DFT results

At the DFT (r2SCAN) level, C_O in the a-HfO$_{2}$/a-SiO$_{2}$ stack between TiN(001) contacts with 1.7 excess O per nm² (10.6 Å from the electrode's outer plane at interface 1 (with the amorphous HfO2) and 1.6 Å from the boundary between the oxides, in the amorphous HfO2, at a site bonded to 3 Hf, 8.6×10¹³ per cm²) (remark: one site in one model) shows an equilibrium defect charge state at the electrode's Fermi level of -2 e, a number of electrons the electrode gains from the defect, from Bader analysis of -0.94, an atoms-in-molecules (AIM) net charge on the carbon atom of -1.90 e and a closest-neighbor bond length of the C atom, to Hf of 2.100 angstrom.